An ordered monolayer of the phosphonic acid C6H7O3P (R-PO(OH)2 → RPO3* + H2, R = phenyl) on pristine (0001) facet of Ru (3.17 molecules/nm², 1 per cell) was studied in optB88-vdW on rev-vdW-DF2 geometries (remark: not checked against measurements; noisy by about 0.05 eV), where its work function of the uncoated surface equals 5.32 eV.
An ordered monolayer of the thiol C11H24S (R-SH → RS* + ½ H2, R = undecyl) on pristine (110) facet of Mo (4.09 molecules/nm², 2 per cell) was studied in optB88-vdW on rev-vdW-DF2 geometries (remark: not checked against measurements; noisy by about 0.05 eV), where its work function of the uncoated surface equals 4.86 eV.
An ordered monolayer of the amine C18H39N (R-NH2 → RNH2*, R = octadecyl) on bare W(110) (4.04 molecules per nm², 2 per cell) was studied in optB88-vdW on rev-vdW-DF2 geometries (remark: not checked against measurements; noisy by about 0.05 eV), where its work function of the uncoated surface equals 5.07 eV.
An ordered monolayer of the thiol C12H10S (R-SH → RS* + ½ H2, R = biphenyl-4-yl) on pristine (111) facet of Cu (3.64 molecules/nm², 1 per cell) was studied in r2SCAN+rVV10 on rev-vdW-DF2 geometries (remark: not checked against measurements), where its work function of the uncoated surface equals 4.95 eV.
Within r2SCAN+rVV10 on rev-vdW-DF2 geometries, an ordered monolayer of the thiol C18H38S (R-SH → RS* + ½ H2, R = octadecyl) on bare Au(111) (3.92 molecules per nm², 2 per cell) (remark: not checked against measurements; without the herringbone reconstruction) is found to have a work function of the uncoated surface of 5.30 eV.
An ordered monolayer of the amine C18H39N (R-NH2 → RNH2*, R = octadecyl) on pristine TiN(100) (4.48 molecules/nm², 2 per cell) was studied in optB88-vdW on rev-vdW-DF2 geometries (remark: not checked against measurements; noisy by about 0.05 eV), where its work function of the uncoated surface equals 3.19 eV.
An ordered monolayer of the phosphonic acid C10H6F17O3P (R-PO(OH)2 → RPO3H* + ½ H2, R = 1H,1H,2H,2H-perfluorodecyl) on pristine (111) facet of Ag (2.32 molecules/nm², 1 per cell) was studied in optB88-vdW on rev-vdW-DF2 geometries (remark: not checked against measurements; noisy by about 0.05 eV), where its work function of the uncoated surface equals 4.80 eV.
Within r2SCAN+rVV10 on rev-vdW-DF2 geometries, an ordered monolayer of the thiol C8H18S (R-SH → RS* + ½ H2, R = octyl) on pristine (111) facet of Ir (5.24 molecules/nm², 1 per cell) (remark: not checked against measurements) is found to have a work function of the uncoated surface of 5.64 eV.